Computed values

Crystal; Space group; System; Theory; Remark; Result
Cu3AsS4; P-43m; -; MN12-L; -; density of states within about 0.4 eV of the Fermi level 0.292 states/eV per atom
ordered W₀.₂₅Mo₀.₇₅Se₂; No. 187; point defect Cl_Se (site 2 of 4), 12.5% Cl; rev-vdW-DF2; doubtful: the moment doesn't fit the electron count, so bands are partly filled on this k-mesh; computed gap between filled and empty levels 0.000 eV
Rh6PtGa; C2/m; neutral Pt vacancy, 32-atom cell; DFT-r2SCAN; -; "mean outward shift of the defect site's first shell of neighbours -0.059 Å; largest shift of a host atom 0.067 Å"
Mg3La4Ge; P4/mmm; (110) surface, 13.9 Å film; DFT-r2SCAN; -; surface energy 0.8 J/m2
Na₉Ag₃Sb₄O₁₆; No. 3; -; DFT-PBEsol; -; formation energy -1.4 eV/atom
TiAl3-type VPt₃; -; point defect Fe_V, 1 in 9; DFT-r2SCAN; -; substitution energy 1.3 eV
Zn₈SSeTe₆; No. 25; neutral point defect V_Te (site 1 of 3), 32-atom cell, from the pure elements; MACE-MPA-0+D3(BJ) (machine-learned potential); -; formation energy 3.2 eV
terbium tantalate; No. 15; -; HSE12; -; magnetic moment 1.0 μB/atom
MgAu₂Sn; No. 123; point defect In_Au, 1 in 16; DFT-HSE06; -; substitution energy 0.7 eV
Ta₂Nb; No. 164; -; DFT-PBEsol; -; "elastic constant C13 158.0 GPa; elastic constant C33 285.5 GPa; elastic constant C44 64.22 GPa; Poisson's ratio (Hill average) 0.360; longitudinal speed of sound in a polycrystal 4.443 km/s; transverse speed of sound in a polycrystal 2.075 km/s"
Ba₄SnS₅; No. 87; -; DFT-HSE06; doubtful; "reflectance at 589 nm 24.32 %; extinction coefficient at 589 nm 0.026"
BaPb₂C₂O₆F₂; No. 166; -; DFT-HSE06; -; computed smallest direct gap 5.439 eV